First-principles data

non-crystalline SiN (atomic ratio Si:N = 93:7, 2.264 g/cm3) by r2SCAN+rVV10 (remark: a learned potential made the glass; this method failed its lab check; its conductivities tend to be low) → Allen-Feldman thermal conductivity at 300 K 0.769 W/(m K), thermal diffusivity at 300 K 0.466 mm²/s